Calculated properties

r2SCAN meta-GGA run on cubic CoSi (P2_13), self-supporting film (orientation (111), thickness 0.76 nm), asymmetric 12-layer slab, Co-terminated top cut 0.71 Å above the underlying Si layer, ordered H adlayer of 3 atoms nm⁻² on top (remark: magnetic here, unlike the bulk, perhaps spuriously) finished: height of H above the film's highest atom = -0.50 Å, shortest distance from adsorbed H to Co = 1.71 Å
r2SCAN meta-GGA run on NbP (I41md), free-standing 0.67 nm thick (100) film, 4 atomic layers, with 2.6 H atoms/nm² adsorbed in an ordered layer on the top face finished: height of H above the film's highest atom = 0.67 Å, shortest distance from adsorbed H to Nb = 2.03 Å